| Compound | Case | Method | Remark | Result |
|---|---|---|---|---|
| complex-formation step [Ni(CH2N5)(H2O)5]⁺ + CH2N5⁻ → [Ni(CH2N5)2(H2O)4] + H2O in aqueous medium | ligand, in any protonation state: 5-aminotetrazolate | ωB97M-V/SMD//B3LYP-D4 with 12 explicit outer waters | this method missed its lab check; the method's mean absolute error on like measurements is 1.8 log units | log10 of the complex formation constant at 25 °C 2.9; ΔG°_rxn(25 °C) -16.6 kJ/mol |
| the aqueous equilibrium [Ru(H2O)6]³⁺ + C4H4O4²⁻ ⇌ [Ru(C4H5O4)(OH)(H2O)4]⁺ + H2O | ligand, in any protonation state: succinate | PBE0-D3(BJ)/SMD//B3LYP-D4 with no outer waters | the same calculation in ωB97M-V/SMD missed its lab check; the method's mean absolute error on like measurements is 8.8 log units | log10 of the complex formation constant at 25 °C 28.5 |
| binding of the C3H3N2⁻ anion to [Zn(H2O)6]²⁺ yielding [Zn(C3H4N2)(OH)(H2O)3]⁺ + 2 H2O in water | ligand, in any protonation state: imidazole | ωB97M-V/C-PCM//B3LYP-D4 with no outer waters | the same calculation in ωB97M-V/SMD missed its lab check | log10 of the complex formation constant at 25 °C 16.0 |
| reaction of [Ni(H2O)6]²⁺ with C3H3NS in water to give [Ni(C3H3NS)(H2O)5]²⁺ and H2O | ligand, in any protonation state: thiazole | PBE0-D3(BJ)/SMD//B3LYP-D4 with 12 explicit outer waters | the same calculation in ωB97M-V/SMD missed its lab check; the method's mean absolute error on like measurements is 2.2 log units | log10 of the complex formation constant at 25 °C 6.0 |